Calculations on Al3GaP2As2 (P-1) with PET-OMAD-S (machine-learned potential) yield an energy of mixing from Ga2PAs and Al2PAs in the P21/m structure of -4.980 meV/atom.